{"compound": "2H-SiC", "space_group": "P63mc", "system": "(11-20) surface, 10.8 Å film, hydrogen-capped", "method": "GGA-PBEsol", "ionization energy [eV]": 5.02}